First-principles data

TASK run on V_O near the SiO₂/polar-face 4H-SiC interface (model 3), 1.1 Å into a-SiO₂ from interface 1, SiO₂/4H-SiC(0001) (Si face), 2 Si neighbors (remark: one site in one model; a metastable level in HSE06; the same calculation in HSE06 missed its lab check) finished: transition level above valence band of 4H-SiC (+2/+1) = 0.33 eV, transition level above valence band of 4H-SiC (+1/0) = 0.18 eV
r2SCAN run on interstitial C near the interface of Al2O3 on 4H-SiC(0001), 1.7 Å into the amorphous Al2O3 from interface 2, the C face, (000-1), of 4H-SiC against Al2O3, bonded to 1 Al + 2 O at charge 0, bonded to 2 Al + 1 O at charge -4 (remark: one site in one model; a metastable level in HSE06; the glass itself may hold the carrier; includes a wider rearrangement of the stack; involves a charge that breaks a bond of the interface's own; the defect moves or rebonds away from this site; not converged with the cell's size; the same calculation in HSE06 missed its lab check) finished: transition level above valence band of 4H-SiC (-2/-3) = 2.37 eV, transition level above valence band of 4H-SiC (-3/-4) = 2.21 eV